First-principles data

compound & symmetry & case & functional & result & expt. \\
\hline
Co2CaSiP & I4mm & - & r2SCAN & cell parameter a 3.802 Å; cell length c 9.793 Å & - \\
zinc selenide & Fm-3m & - & PBEsol & reflectance (589 nm) 32.31 %; n at 589 nm 3.610; extinction coefficient k at 589 nm 0.285; n at 193 nm 1.054; extinction coefficient k at 193 nm 2.087 & ZnSe (cubic, F-43m): refractive index 2.6 (single crystal, at 633 nm) \\
RhAsTe & - & (001) surface slab, ca. 12 Å thick & HLE17 & CBM depth below vacuum 5.7 eV & - \\
AlHf2 & I4/mcm & (1 0 0) face, film 10.1 angstroms in thickness & PBEsol & surface formation energy 2.2 J/m2 & - \\
Ca5S4Se & C2/m & (1 0 0) face, film 11.6 angstroms in thickness & PBEsol & surface formation energy 1.3 J/m2 & - \\
Ga2CdSiO6 & P-3m1 & neutral Ga vacancy, supercell size: 40 atoms & HSE06 & calculated largest spacing between adjacent energy levels near the Fermi level 1.277 eV; calculated HOMO-LUMO gap 0.000 eV; total spin moment m_s of the cell 3 μ_B; maximum local spin moment 0.810 μ_B & - \\
AlCdAsSe & R3m & (11-20) face, film 8.2 angstroms in thickness & PBEsol+D3 & IP 5.5 eV & - \\
SnGe & R3m & neutral Ge vacancy (site 1 of 4), supercell size: 32 atoms & r2SCAN & density of electronic states g(E) within roughly 0.4 eV on either side of the Fermi level 0.164 states/eV per atom & - \\